DFT results

optB88-vdW predicts that ordered Rb0.25K0.75BrF (Amm2) has a volume of 24 Å³ per atom.